DFT results

crystal  case  theory  remark  electron injection barrier at the electrode from which the polarization points away [eV]  electron barrier height for polarization directed toward the interface [eV]  depth of the valence-band maximum below the electrode Fermi level (P away from the interface) [eV]  hole barrier height for polarization directed toward the interface [eV]
short-circuited Mo(111)/wurtzite Al0.86Sc0.14N(0001)/Mo(111) capacitor  bcc molybdenum constrained to the film's in-plane cell, ordered alloy 8 cationic layers thick with minority cations along zigzag chains, one domain, sharp interfaces  LDA on r²SCAN+rVV10 geometries  the same calculation in HSE06 missed its lab check; the electrode is strained by up to 5.8%  1.38  1.13  1.94  2.19